Computed values

Q: What does HSE06-D3(BJ)//r2SCAN+rVV10 give for the reaction [C5H7O2]* + Mo(PhEt)2 → [C5H7O2]Mo(PhEt)* + PhEt (Mo(PhEt)2 = bis(ethylbenzene)molybdenum) at a full inhibitor layer of acetylacetone (enol) (bound by Hacac + OH* → C5H7O2* + H2O; 3.6 per nm²) on amorphous Al₂O₃ surface with an OH density of 7.2 nm⁻² (simulation cell cross-section 1.11 nm²) (remark: not checked against measurements; crowded by its periodic images; from a constrained structure, not a true saddle; one patch of a glass that a learned potential made; the slab has a lower form; the top may be a constrained point on the way into the layer; the true top may be higher)?
A: The activation barrier from the adsorbed state is 2.80 eV.

Q: What does DFT-r2SCAN give for a Ga atom (bonded to 4 O; 3.80 Å from the defect) at interstitial H (charge -1; as a hydroxyl; nearest metals Zn at 2.6 Å, In at 2.6 Å, In at 2.7 Å, Ga at 3.0 Å and In at 3.4 Å) in amorphous InGaZnO₄ quenched at 270 K/ps (remark: such values missed their lab check; a learned potential made the glass; metals trap two of the electrons, and in HSE06 such forms are almost never as stable as charge +1)?
A: The ⁷¹Ga quadrupole coupling C_Q (eQV_zz/h) is -15.4 MHz and the EFG asymmetry parameter η is 0.29.

Task: estimate the B2GP-PLYP-D3(BJ)//ωB97X-D3(BJ) result for the electron-induced ion-pair dissociation of gaseous BCl(AsH₃) into AsH₃⁺ and BCl⁻ (remark: not checked against measurements; the neutral has a lower form).
Answer: thermochemical threshold Eth(0 K) 9.76 eV

Task: estimate the harmonic transition-state theory on RPBE//rev-vdW-DF2 result for the reaction Al(CH3CH(CH2)CH3)(Me-amd)* → Al(CH3CH(CH2)CH3)* + Me-amd* on Al/Co-terminated CoAl(110) (Me-amd: N,N'-dimethylacetamidinate).
Answer: log10 of the forward rate constant in s⁻¹ at 200 °C 8.0, log10 of the forward rate constant in s⁻¹ at 300 °C 8.6, log10 of the forward rate constant in s⁻¹ at 400 °C 9.1 and log10(k_rev/s⁻¹) at 300 °C, per site at unit coverages 7.2

Q: What does harmonic transition-state theory on RPBE//rev-vdW-DF2 give for formation of SiH₃SiH₂* and HCl* from Si₂H₆* and Cl* on Ni-terminated δ-Ni₂Si(100), axes chosen so that b < a < c?
A: The log10(kf/s⁻¹) at 200 °C, per site at unit coverages is -0.1, the log10(kf/s⁻¹) at 300 °C, per site at unit coverages is 2.2 and the log10(kf/s⁻¹) at 400 °C, per site at unit coverages is 3.9.

Task: estimate the DFT-r2SCAN result for B-for-Si substitution at the Si-terminated CoSi₂(111)/N-terminated TaN(0001) (WC-type) CSL interface (substituting on the most compressed Si site, one solute atom per 0.86 nm², matched at 7:12 surface cells, rotated by 10.9°, TaN strained by -2.2% and -2.2%) (remark: not checked against measurements; an idealized interface, with no sites tried inside the TaN; a lower structure may exist; the clean interface may be only metastable; the solute relaxes over 1 Å off that site).
Answer: energy change on moving the solute from a substitutional site in bulk CoSi₂ to the segregation site -1.17 eV

Q: What does DFT-PBEsol give for the band of the O-H stretch of OH bonded to Hf and Si (one mode per cell) at the reacting site after the step O-HfCl3* + H2O → O-HfCl2(OH)* + HCl (earlier: HfCl4 binds at O-H and loses Cl as HCl) on α-cristobalite SiO2(101) with 4.9 single silanols per nm² (1.6 nm² cell) (remark: not checked against measurements; the product may have lower forms)?
A: The infrared intensity I⊥ (per cell, field perpendicular to the surface plane) is 8.9 km/mol.

Q: What does LAK on r2SCAN geometries give for an In atom (bonded to 5 O at 2.05 to 2.20 Å) in a-In₂O₃ (pristine structure from quench run 3) (remark: such values missed their lab check, which had only other elements; a learned potential made the glass)?
A: The ¹¹⁵In C_Q is -183 MHz.